Simulation summary

At the RPBE//rev-vdW-DF2 level, AlH(CH3)2(a) → AlH(CH3)(a) + CH3(a) on Al-terminated RuAl(100) with 6.5 adsorbed CH3 per nm² (surface cell area 1.07 nm²) (remark: the layer rearranges into a higher form than its reference, and a lower one may exist) shows a reverse activation barrier from the separately adsorbed products of 0.63 eV, an energy of the transition state relative to the gas-phase reactant of 1.36 eV and an energy of the transition state less that on the clean surface, both relative to the gas of 1.95 eV.

At the rev-vdW-DF2 level, the surface reaction CH3CH2OH_ads → CH3CH2O_ads + H_ads on Mo(110) with 8.9 × 10¹⁴ cm⁻² of preadsorbed Cl (surface cell area 1.12 nm²) (remark: this method missed its lab check on clean surfaces' barriers; the layer rearranges into a higher form than its reference, and a lower one may exist) shows a reverse activation barrier from the separately adsorbed products of 1.35 eV.

According to optB88-vdW//rev-vdW-DF2, the reaction Si3H8* + F* → SiH3SiH2SiH2* + HF* on Si-terminated PtSi(011) (axes b < a < c) precovered with 5.1 F per nm² (1.58 nm² cell) (remark: the same calculation in rev-vdW-DF2 missed its lab check on clean surfaces' barriers) has a reverse activation barrier from the separately adsorbed products of 1.40 eV.

At the RPBE//rev-vdW-DF2 level, the surface reaction SiH2I2* → SiHI2* + H* on silicon-terminated Mo3Si(110) precovered with 3.0 CO/nm² (surface cell area 1.35 nm²) shows a reverse activation barrier from the separately adsorbed products of 0.09 eV, an energy of the transition state relative to the gas-phase reactant of -0.67 eV and an energy of the transition state less that on the clean surface, both relative to the gas of 0.14 eV.

According to RPBE//rev-vdW-DF2, the reaction CO2* → CO* + O* on Ru/Si-terminated CsCl-type RuSi(110) precovered with 6.2 CO per nm² (surface cell area 0.97 nm²) has a reverse activation barrier from the separately adsorbed products of 1.10 eV and an energy of the transition state less that on the clean surface, both relative to the gas of 0.18 eV.

At the rev-vdW-DF2 level, the splitting of surface-bound SiH3CH3 into surface-bound SiH2CH3 and H on the Co/Si-terminated (100) face of CoSi already carrying 20.5 adsorbed cobalt atoms per square nanometer (surface cell area 1.17 nm²) (remark: this method missed its lab check on clean surfaces' barriers; an adsorbed state may be short-lived; only an estimate, as no saddle converged) shows a reverse activation barrier from the separately adsorbed products of 0.72 eV.

According to optB88-vdW//rev-vdW-DF2, the dissociation of adsorbed HCHO into adsorbed HCO and H on C2H5-precovered Ru(0001) (5.9 C2H5 per nm²) (surface cell area 1.02 nm²) (remark: the same calculation in rev-vdW-DF2 missed its lab check on clean surfaces' barriers; the layer rearranges into a higher form than its reference, and a lower one may exist; an adsorbed state may be short-lived) has a reverse activation barrier from the separately adsorbed products of 0.47 eV.

According to rev-vdW-DF2, the dissociation AlH(CH3)2* → Al(CH3)2* + H* on the mixed Al/Ni-terminated NiAl(110) surface precovered with 2.4 dmap per nm² (1.64 nm² cell, dmap: 1-dimethylamino-2-propoxide) (remark: this method missed its lab check on clean surfaces' barriers; the layer rearranges into a higher form than its reference, and a lower one may exist; the layer rearranges into a lower form than its reference; the layer has a lower arrangement that the search missed; only an estimate, as no saddle converged; the top lies below the separated reactants or products) has a reverse activation barrier from the separately adsorbed products of -0.02 eV.

At the r²SCAN+rVV10//rev-vdW-DF2 level, SiH2I2* → SiH2I* + I* on Ni/Si-terminated NiSi(111) with 5.2 I/nm² preadsorbed (surface cell area 1.16 nm²) (remark: the same calculation in rev-vdW-DF2 missed its lab check on clean surfaces' barriers; the layer rearranges into a higher form than its reference, and a lower one may exist; an adsorbed state may be short-lived; the surface itself rearranges) shows a reverse activation barrier from the separately adsorbed products of 1.50 eV.

At the rev-vdW-DF2 level, the reaction of adsorbed HCOOH with adsorbed F to give adsorbed HCOO and adsorbed HF on Ir(211) pre-covered with 12.8 F atoms per nm² (surface cell area 1.09 nm²) (remark: this method missed its lab check on clean surfaces' barriers; the layer rearranges into a higher form than its reference, and a lower one may exist; an adsorbed state may be short-lived) shows a reverse activation barrier from the separately adsorbed products of 0.83 eV.

At the r²SCAN+rVV10//rev-vdW-DF2 level, the reaction SiH3CH3* → CH3* + SiH3* on Si-terminated tetragonal MoSi2(112) precovered with 12.1 O per nm² (surface cell area 1.24 nm²) (remark: the same calculation in rev-vdW-DF2 missed its lab check on clean surfaces' barriers; the surface itself rearranges; the layer rearranges into a higher form than its reference, and a lower one may exist; the layer has a lower arrangement that the search missed; may include a further rebuilding of the surface; only an estimate, as no saddle converged) shows a reverse activation barrier from the separately adsorbed products of 2.00 eV.